Computed values

Calculations on CuGaSeTe (R3m) with r2SCAN+D3(BJ) yield an enthalpy of formation of -0.15 eV per atom.
Calculations on Hf2ZnC (Cmcm) with PET-OMAD-S (machine-learned potential) yield an enthalpy of formation of -0.66 eV per atom.
With DFT-r2SCAN, we obtain for Co5Fe (Cmmm) an enthalpy of formation of -0.04 eV per atom.
With DFT-r2SCAN, we obtain for CuInO2 (C2) (remark: doubtful: it includes the strain energy of another functional's geometry) an enthalpy of formation of -1.09 eV per atom.
Calculations on NbIrSi (F-43m) with DFT-r2SCAN yield an enthalpy of formation of -0.84 eV per atom.
With mBEEF, we obtain for AgCu3Al6 (P3m1) (remark: doubtful: it includes the strain energy of another functional's geometry) an enthalpy of formation of -0.18 eV per atom.
Calculations on Na2CdPbO4 (P2/m) with MACE-MPA-0 (machine-learned potential) yield an enthalpy of formation of -1.39 eV per atom.
Calculations on Ti2VMoS8 (Pmm2) with r2SCAN+rVV10 yield an enthalpy of formation of -1.22 eV per atom.
With SCAN+rVV10, we obtain for LaAgIn4Ga2 (P4/mmm) (remark: doubtful: it includes the strain energy of another functional's geometry) an enthalpy of formation of -0.38 eV per atom.
With HSE06+D3(BJ), we obtain for Ti3SeTe5 (P3m1) (remark: doubtful: it includes the strain energy of another functional's geometry) an enthalpy of formation of -0.88 eV per atom.
With rSCAN, we obtain for TiFeGe (P63/mmc) (remark: doubtful: it includes the strain energy of another functional's geometry) an enthalpy of formation of -0.28 eV per atom.
With PET-OMat-S (machine-learned potential), we obtain for CoPdFe6Pt2Ni6 (Cm) an enthalpy of formation of -0.07 eV per atom.
With DFT-r2SCAN, we obtain for La2PdAuO6 (R-3) an enthalpy of formation of -2.02 eV per atom.
With TPSS, we obtain for ZnPb4S4Se (R3m) (remark: doubtful: it includes the strain energy of another functional's geometry) an enthalpy of formation of -0.52 eV per atom.
Calculations on NaAs4N3O6 (P6/mmm) with MACE-MPA-0 (machine-learned potential) (remark: doubtful: it includes the strain energy of another functional's geometry) yield an enthalpy of formation of -0.97 eV per atom.
Calculations on Pt5FeZn4 (P4/mmm) with DFT (LDA) (remark: doubtful: it includes the strain energy of another functional's geometry) yield an enthalpy of formation of -0.49 eV per atom.
With r2SCAN+rVV10, we obtain for C5H5N3Te (P-1) an enthalpy of formation of 0.07 eV per atom.
With PET-MAD-S 1.6 (machine-learned potential), we obtain for MoIr3Al2 (P4/mmm) an enthalpy of formation of -0.75 eV per atom.
With DFT (LDA), we obtain for RhPtAgAl (F-43m) an enthalpy of formation of -0.25 eV per atom.
With DFT-r2SCAN, we obtain for Sc2SbS (R-3m) an enthalpy of formation of -1.58 eV per atom.
Calculations on cubic perovskite BaMoO3 (Pm-3m) with TM yield an enthalpy of formation of -2.53 eV per atom. In the lab, it shows a formation enthalpy of -1234 kJ/mol.
With vdW-DF-C09, we obtain for Pb5Ge4Si7 (Pm) (remark: doubtful: it includes the strain energy of another functional's geometry) an enthalpy of formation of 0.30 eV per atom.
With mBEEF, we obtain for Ta3Si5C8 (P3m1) an enthalpy of formation of -0.01 eV per atom.
Calculations on Cs2BaClI3 (Immm) with DFT-PBEsol yield an enthalpy of formation of -1.90 eV per atom.
Calculations on MgHgZnTe3 (Imm2) with DFT-PBEsol yield an enthalpy of formation of -0.45 eV per atom.
With RPA@r2SCAN, we obtain for Zr2NiGa (P4/mmm) an enthalpy of formation of -0.44 eV per atom.
Calculations on La3CuPbS7 (P63) with vdW-DF3-opt2 (remark: doubtful: it includes the strain energy of another functional's geometry) yield an enthalpy of formation of -1.61 eV per atom.
Calculations on LuMgF5 (C2/c) with DFT-PBEsol yield an enthalpy of formation of -3.78 eV per atom.
Calculations on CaMgTi4O8 (Amm2) with DFT-HSE06 yield an enthalpy of formation of -2.98 eV per atom.
With PET-OMAD-S (machine-learned potential), we obtain for Cd3ZnSTeSe2 (Amm2) an enthalpy of formation of -0.50 eV per atom.
Calculations on W2Si3 (C2/m) with DFT-PBEsol yield an enthalpy of formation of 0.01 eV per atom.
Calculations on TaW2C2 (R-3m) with DFT-r2SCAN yield an enthalpy of formation of -0.26 eV per atom.